compound & symmetry & case & method & calculated band-gap energy [eV] \\
\hline
Cu2InAlTe4 & I-4 & (100) surface, 15.2 Å film & HISS+SOC & 1.85 \\